formula  space group  case  functional  energy relative to the Cm order with 52% unlike pairs [meV/atom]
Ir5Pt3Ni2  Cm  Cm order with 50% unlike pairs  PET-OMat-S (machine-learned potential)  3.807